First-principles data

r2SCAN+rVV10 predicts that the reaction MoCl5 → MoCl4* + Cl* at a full inhibitor layer of benzaldehyde (bound by benzaldehyde → benzaldehyde*; 2.2 per nm²), less one molecule per cell, on pristine TiN(100) (1.78 nm² surface unit cell) (remark: an unconfirmed saddle; other bonds change too; the inhibitors move aside, over an unknown barrier) has a qB(reacting Ti, TS) from Bader charge analysis of 1.93 e, a qB(reacting Mo, TS) from Bader charge analysis of 1.36 e and a qB(reacting Cl, TS) from Bader charge analysis of -0.68 e.